Computed values

Task: estimate the r²SCAN+rVV10 on rescaled r²SCAN geometries result for iodine at an interstitial site (I_i) in RuSi in Pm-3m (I takes a site of Si and pushes that atom out, under 1 bar of I2, if no compound forms) (remark: not checked against measurements; the small cell strains the interstitial, raising its energy).
Answer: log10 of the solubility in I atoms per host atom (100 °C) -171.6, log10 of the solubility in I atoms per host atom (400 °C) -96.9 and log10 of the solubility in I atoms per host atom (800 °C) -62.2

Q: What does r²SCAN on rescaled RPBE geometries give for vacancy-trapped iodine in Ni in Fm-3m (ferromagnetic, vacancies in equilibrium, under 1 bar each of HI and H2, if no compound forms) (remark: not checked against measurements; this functional tends to overestimate metals' moments)?
A: The log10 of the solubility in I atoms per host atom (100 °C) is -47.4, the log10 of the solubility in I atoms per host atom (400 °C) is -28.6 and the log10 of the solubility in I atoms per host atom (800 °C) is -19.7.